DFT results

Compound	Space group	Case	Method	Remark	Result
NiO2F	C222_1	-	r²SCAN+SOC	doubtful: a missing or small moment may come from starting with too little spin, or none	density of states within about 0.2 eV of the Fermi energy 0.529 states/eV per atom
Pt5Pd4	Immm	(010) surface, 16.5 Å film	DFT-r2SCAN	-	WF 5.15 eV
MoCo2	-	(001) film, t_film ≈ 8 Å, surface ∥ parent {0001}_hex, Al replacing the outermost Co	DFT-r2SCAN	doubtful	WF 4.58 eV
In6Ga2As4SbP3	Fmm2	-	DFT-PBEsol	-	atomic volume 26.4 Å3/atom
Hf3RhCo2Al3	P31m	neutral Al_Co, relative to the pure elements, supercell of 27 atoms	DFT-HSE06	doubtful: it includes the strain energy of another functional's geometry	energy of formation -0.47 eV
ordered Zr0.5Ti0.5Se2	P2/m	Pt_Ti, 1 in every 4 substituted	r²SCAN+rVV10	-	a 6.152 Å; lattice parameter b 3.688 Å; c lattice constant 6.302 Å; doped-site bond distance d_avg, averaged over the 6 nearest neighbours 2.568 Å; lattice volume change on a per-atom basis -0.035 %
Ti3NbNi4	I4mm	-	TM	-	density of states within about 0.4 eV of the Fermi energy 0.963 states/eV per atom
Pd13Ag3	Amm2	Li_Pd (site 5 of 7), 1 in every 26 substituted	r²SCAN+D3(BJ)-ATM	-	density of states within about 0.4 eV of the Fermi energy 1.253 states/eV per atom
ZrW2MoN2	P4mm	(110) surface, 8.5 Å film	HSE12+SOC	-	density of states within about 0.2 eV of the Fermi energy 0.388 states/eV per atom
VCo	Pm-3m	-	DFT-PBEsol	-	density of states within about 0.4 eV of the Fermi energy 1.236 states/eV per atom; spin polarization ratio near the Fermi energy 43.21 %; largest on-site spin moment 1.176 Bohr magnetons; E_MAE (easy axis > 0) 0.000 meV per atom; E_MCA/V (easy axis positive) 0.000 MJ/m³; orbital moment m_orb of the most strongly magnetic element 0.037 Bohr magnetons
Y2ZnAl	Fm-3m	(110) surface, 7.5 Å film	r²SCAN+D3(BJ)-ATM+SOC	doubtful	density of states within about 0.2 eV of the Fermi energy 0.676 states/eV per atom
InGa2Te2Se	Cm	-	PET-MAD-S 1.6+D3(BJ) (machine-learned potential)	-	formation energy per atom -0.49 eV per atom
ordered GaP0.25Sb0.75	R3m	Sn_Sb (site 2 of 3), 1 in every 12 substituted	r²SCAN+SOC	doubtful: it includes the strain energy of another functional's geometry	substitution energy 0.74 eV
MnFe2PtNi12	I4/mmm	neutral Mn_Ni (next to 4 Fe and 8 Ni), relative to the pure elements, supercell of 32 atoms	vdW-DF2	doubtful: it includes the strain energy of another functional's geometry	energy of formation 0.51 eV
Ni2Pt2Al3Si5	Fmm2	-	DFT-PBEsol	-	formation energy per atom -0.63 eV per atom
2H ε-gallium(II) selenide	-	Ti_Ga (site 1 of 2), 1 in every 16 substituted	DFT-HSE06	-	calculated HOMO-LUMO energy gap ΔEHL 1.362 eV; net spin magnetisation per cell 1 Bohr magnetons; largest on-site spin moment 0.883 Bohr magnetons
CdZn2STe2	C222	neutral Te_Cd, relative to the pure elements, supercell of 24 atoms	r²SCAN-L	doubtful: it includes the strain energy of another functional's geometry	energy of formation 2.24 eV
CoPt3Ni3(010) slab	Imm2	9.0 Å slab	SevenNet-0 (machine-learned potential)	-	surface energy per unit area 1.78 J/m2
TiNb7Al4C4	P3m1	Mo_Nb (site 3 of 7), doped with 3.57% molybdenum	DFT-HSE06	doubtful: differences from other cells or methods may come from unequal k-meshes, smearings or other settings	density of states within about 0.4 eV of the Fermi energy 0.291 states/eV per atom
ZrTi5Ga2C2	Amm2	-	SevenNet-l3i5 (machine-learned potential)	-	Voigt–Reuss–Hill shear modulus 50.94 GPa; E_VRH 133.4 GPa; highest zone-center phonon frequency of the computed cell 572.6 cm^-1; ΔH_mix relative to Ti3GaC (Cmcm) and Zr3GaC (Cmcm) -0.159 meV per atom; Voigt-Reuss-Hill Poisson ratio ν_VRH 0.310; vL (polycrystal) 5.780 km s⁻¹
OsRuRh8	P2/m	-	SevenNet-0 (machine-learned potential)	-	bulk modulus K 251 GPa
InAlAsSb(100) slab	Pmmn	7.5 Å slab	DFT (LDA)	doubtful: it includes the strain energy of another functional's geometry	surface energy per unit area 0.57 J/m2
A15 trichromium silicide	-	-	DFT-HSE06	-	density of states within about 0.4 eV of the Fermi energy 0.476 states/eV per atom
CaZnSiGeN4	I-4	-	N12	-	stiffness matrix element C44 117.2 GPa; highest zone-center phonon frequency of the computed cell 840.5 cm^-1; Voigt-Reuss-Hill Poisson ratio ν_VRH 0.312; vL (polycrystal) 7.267 km s⁻¹; S-wave velocity of the polycrystalline material 3.799 km s⁻¹; Debye temperature from elastic wave velocities 557.9 K